Q: What does r²SCAN give for the (20-21) face of MgHf3B8 (space group P6/mmm, no. 191)?
A: The work function is 4.2 eV.

Task: estimate the r²SCAN result for the (131) surface of YMgB4 (space group Cmmm).
Answer: work function 3.5 eV